DFT results

Formula	Space group	System	Theory	Volume [Å³/atom]
rhombohedral C3H12TlN	R3m, #160	under 3 GPa pressure	rVV10	8.6